Crystal & Case & Theory & Remark & Result \\
\hline
pristine TiN(100) & surface Ti atom (bonded to H and 5 N; 0.1 Å above the adsorbate-free surface's top heavy atom) beside reacted HF (split into F (on Ti) and H (on Ti)), coverage = 0.86/nm2 & RPBE ΔSCF on r2SCAN+rVV10 geometries & its lab check passed, but had no case like this; other products may be lower & core-level Ti 2p3/2 binding-energy shift (relative to the substrate's own line) 0.21 eV \\
hydroxylated anatase TiO$_2$(001) at a terminal OH coverage of 4.7 nm⁻² & surface Ti atom (bonded to 5 O, and to O of the adsorbate; 1.6 Å below the adsorbate-free surface's top heavy atom) beside intact adsorbed iPrOH, coverage = 0.78/nm2 & HSE06 ΔSCF on r2SCAN+rVV10 geometries & the real surface's full reconstruction is left out; less sure for a transition metal in a compound & core-level Ti 2p3/2 binding-energy shift (relative to the substrate's own line) -0.03 eV \\
bare (001) surface of C54-TiSi$_2$ & surface Ti atom (bonded to 8 Si, and to Cl of the adsorbate; 0.1 Å above the adsorbate-free surface's top heavy atom; one of 3 alike) beside intact adsorbed BCl3, coverage = 0.64/nm2 & RPBE ΔSCF on r2SCAN+rVV10 geometries & its lab check passed, but had no case like this; the thin slab distorts; the surface is metastable, as it has a lower form & core-level Ti 2p3/2 binding-energy shift (relative to the substrate's own line) 0.61 eV \\
bare RuAl(110) & Ti atom (bonded to 4 F, and to Ru of the surface) of intact adsorbed TiF4, coverage 1.00 per nm² & RPBE ΔSCF on r2SCAN+rVV10 geometries & not checked against measurements; less sure for a transition metal in a compound & core-level Ti 2p3/2 binding-energy shift (relative to Ti bonded to 4 F in gaseous TiF4, after adding the adsorbate-free surface's work function) -6.80 eV \\
β-Si$_3$N$_4$ (0001) with surface densities of 6.0 nm⁻² for NH$_2$ and 6.0 nm⁻² for NH & Ti atom (in C6H18N3Ti; bonded to 3 N, and to N of the surface) of the adsorbed product of the step N-H* + Ti(NMe2)4 → N-Ti(NMe2)3* + HNMe2, coverage = 0.67/nm2 & HSE06 ΔSCF on r2SCAN+rVV10 geometries & not checked against measurements; the product may have lower forms; less sure, as electrons probably drifted into a level that the hole pulls down; less sure for a transition metal in a compound & core-level Ti 2p3/2 binding-energy shift (relative to Ti bonded to 4 N in gaseous Ti(NMe2)4) -0.55 eV \\
α-cristobalite SiO2(101) with 4.9 single silanols per nm² & Ti atom (in Cl3H2HfO3Ti; bonded to 2 O and 3 Cl) of the adsorbed product of the step Hf-O-H* + TiCl4 → Hf-O-TiCl3* + HCl (earlier: HfCl4 binds at O-H and loses Cl as HCl, then H2O replaces the grafted group's Cl with OH, releasing HCl (three times)), coverage 0.61 per nm² & HSE06 ΔSCF on r2SCAN+rVV10 geometries & not checked against measurements; the product may have lower forms; less sure for a transition metal in a compound & core-level Ti 2p3/2 binding-energy shift (relative to Ti bonded to 4 Cl in gaseous TiCl4) -0.96 eV \\
clean Si(100)-p(2×2) with buckled dimers & Ti atom (in Br3Ti; bonded to 3 Br, and to 4 Si of the surface) of reacted TiBr4 (split into Br3Ti (on Si) and Br (on Si)), coverage = 0.85/nm2 & r2SCAN ΔSCF on r2SCAN+rVV10 geometries & not checked against measurements; other products may be lower; less sure, as electrons probably drifted into a level that the hole pulls down; less sure for a transition metal in a compound & core-level Ti 2p3/2 binding-energy shift (relative to Ti bonded to 4 Br in gaseous TiBr4) -3.44 eV; final-state (screening) part of the Ti 2p3/2 shift (relative to Ti bonded to 4 Br in gaseous TiBr4) -3.04 eV \\